Computed values

SrEuAg2Cu2Ge4 in C222 by HSEsol → net spin moment 0.69 μ_B/atom
tetragonal MnPd₄In₅ in #123 by r2SCAN → net spin moment 0.36 μ_B/atom
monoclinic MgV₅O₁₂ in #5, -1% uniaxial strain along [100] by r²SCAN+rVV10 → net spin moment 0.17 μ_B/atom
trigonal Mn₂Fe₃Ga₄ in #164, at 12 GPa by rVV10 → net spin moment 1.06 μ_B/atom
Cu4MnSi2S7 in C2 by WC → net spin moment 0.36 μ_B/atom
tetragonal MgMnSn in #129, spins alternating (100) planes by v2-sregTM → net spin moment 0.00 μ_B/atom
triclinic C₁₄H₁₀Br₄FeS₉ in #2 by rVV10+SOC → net spin moment 0.13 μ_B/atom
tetragonal AmO₂ (americium(IV) oxide) in #141 by PBEsol+SOC → net spin moment 1.54 μ_B/atom
tetragonal La₂CoPt₃Ge₄ in #115, spins ferromagnetic by v2-sregTM → net spin moment 0.11 μ_B/atom
trigonal NiCu in #156, at 8 GPa by PBEsol → net spin moment 0.19 μ_B/atom
rhombohedral Fe₂Co₂Al in #166 by PBEsol → net spin moment 1.48 μ_B/atom
tetragonal LaRuMnSi₂ in #119 by r2SCAN → net spin moment 0.54 μ_B/atom
cubic Fe₇InN₂ in #225, +1.5% biaxial strain in the (001) plane by LDA (remark: doubtful) → net spin moment 1.02 μ_B/atom
rhombohedral Ni₄CoCu₃O₈ in #166, on the lattice of Pd4CoCu3O8 by PBEsol (remark: doubtful) → net spin moment 0.15 μ_B/atom
cubic PuTl₃ in #221, +1.5% biaxial strain in the (111) plane by r2SCAN → net spin moment 0.00 μ_B/atom
HfTiCoIn in P4mm, -2% uniaxial strain along [110] by r2SCAN → net spin moment 0.36 μ_B/atom
TaTi5C4 in P3m1 by HSE06 → net spin moment 0.11 μ_B/atom
tetragonal Fe₂AgIn₃ in #123 by HSE06 (remark: doubtful: it relaxed to a cell whose proportions differ from the given one's by over 8%) → net spin moment 0.88 μ_B/atom
Fe3Pd5 in Cmmm, spins ferromagnetic by PBEsol+SOC → net spin moment 1.36 μ_B/atom
tetragonal CoPt₄ in #139, spins alternating (001) planes by LDA+SOC → net spin moment 0.00 μ_B/atom
L12 FePt₃ in #221 by PBEsol+SOC (remark: not the ground state) → net spin moment 1.06 μ_B/atom; vs experimental value: FePt3 (disordered, Fm-3m): saturation moment per atom 1 μB (disordered by plastic deformation, 24.9 at.% Fe)
rhombohedral Ni (nickel) in #166 by WC → net spin moment 0.65 μ_B/atom; vs experimental value: Ni (fcc, Fm-3m): saturation moment per atom 0.604 μB (0 K)
tetragonal MnFe₃Ni₁₂ in #123, +1% uniaxial strain along [110], other dimensions held by PBEsol → net spin moment 1.21 μ_B/atom
triclinic AuFeClBr₃ in #1 by BLYP → net spin moment 0.00 μ_B/atom